DFT results

orthorhombic Ba2SrTi3O9 in Cmmm, no. 65, ε_[100] = -2.4%, uniaxial by r2SCAN meta-GGA => maximum first-shell bond length around barium 2.871 Å, average strain perpendicular to the loading direction 0.574 %